We ran PBEsol+DMFT on tetragonal RuSrBa2O6 (I4/m, No. 87) ((001) biaxial strain, ε = -1%) (remark: not the ground state) and found that its computed band gap is 0.00 eV. We ran r²SCAN on TiS2 (P42/mnm) and found that its computed band gap is 0.00 eV. In the lab, TiS2 (P-3m1) shows a band gap of 0.2 eV (approximate, degenerate semiconductor). We ran PET-OMAD-S (machine-learned potential) on orthorhombic MoZrSi (Pnma, No. 62) and found that its Hill shear modulus is 106.5 GPa, its modulus of elasticity (Hill average) is 264.3 GPa, its VRH Poisson's ratio is 0.241, its vL (polycrystal) is 6.574 km s⁻¹, its polycrystalline transverse sound velocity is 3.840 km s⁻¹ and its Debye temperature ΘD from the average sound velocity is 498.0 K. When cubic TaAlBa2O6 (Fm-3m, No. 225) (uniaxially strained by +0.5% along [001]) is calculated with HSE06, the computed band gap is 4.75 eV. We ran r²SCAN on rhombohedral Mg4SSe2Te (R3m, No. 160) and found that its CBM effective mass is 0.23 m₀. When orthorhombic ordered MoAs0.5P0.5 (Pmn21, No. 31) is calculated with PBEsol, the bulk modulus B0 is 204 GPa. We ran HSE06 on trigonal TiCu2P2 (P-3m1, No. 164) and found that its density of electronic states g(E) within roughly 0.2 eV on either side of the Fermi level is 0.110 states/eV per atom. We ran MACE-MPA-0 (machine-learned potential) on orthorhombic Zr4C3N (Cmmm, No. 65) and found that its heat of formation is -1.14 eV per atom. When hexagonal Hf2BSe (P63/mmc, No. 194) is calculated with BLYP, the atomic volume is 17.8 Å³/atom. When NiAs-type AlP (P63/mmc, No. 194) is calculated with SCAN, the density of electronic states g(E) within roughly 0.4 eV on either side of the Fermi level is 0.156 states/eV per atom. When Ag2ScInS4 (I-4) is calculated with PBEsol, the atomic volume is 23.5 Å³/atom. We ran HSE06 on trigonal Zn3Cd3SeTe5 (P3m1, No. 156) (pressurized to 0.5 GPa) and found that its lowest zone-center optical phonon frequency (negative if imaginary) is 21.07 cm⁻¹. When cubic InCa3O (Pm-3m, No. 221) is calculated with HSE12s, the density of electronic states g(E) within roughly 0.4 eV on either side of the Fermi level is 0.452 states/eV per atom. We ran optB88-vdW on monoclinic ScYLi2I8 (C2/m, No. 12) (remark: doubtful) and found that its CBM effective mass is 1.10 m₀. We ran PET-OMAD-S (machine-learned potential) on CaAu5 (P6/mmm) and found that its atomic volume is 20.0 Å³/atom. When orthorhombic Zn3MgNa2Rb2As4 (Fmm2, No. 42) is calculated with PBEsol (remark: without LO-TO splitting), the highest-frequency Γ mode without LO–TO splitting is 299 cm⁻¹. We ran HSE06 on Ba2TaSnO6 (P4/mmm) (at 16 GPa) and found that its computed band gap is 0.00 eV. We ran r2SCAN+rVV10 on monoclinic NbCrSr2O6 (C2/m, No. 12) (pressurized to 4 GPa) (remark: not the ground state) and found that its net magnetic moment μ is 0.30 μB per atom. We ran r²SCAN on Ga3N2As (P3m1) (+1% biaxial strain in the (10-10) plane) and found that its atomic volume is 14.9 Å³/atom. We ran GLLB-SC on orthorhombic TiNa2K2Te4 (C222, No. 21) ((100) biaxial strain, ε = +2%) and found that its computed minimum direct energy gap is 2.465 eV. When cubic ordered Mg0.25Zn0.75Se (P-43m, No. 215) is calculated with PET-MAD-S 1.6 (machine-learned potential), the vL (polycrystal) is 4.417 km s⁻¹, the polycrystalline transverse sound velocity is 2.356 km s⁻¹ and the Debye temperature ΘD from the average sound velocity is 273.2 K. When tetragonal AlPSe4 (I-4, No. 82) is calculated with PET-OMAD-S (machine-learned potential), the bulk modulus B0 is 19 GPa. We ran RPA@r2SCAN on VPt (P4/mmm) and found that its heat of formation is -0.62 eV per atom. We ran PET-OMat-S (machine-learned potential) on monoclinic TaZr2HfN4 (P2/m, No. 10) (remark: without LO-TO splitting) and found that its highest-frequency Γ mode without LO–TO splitting is 527 cm⁻¹.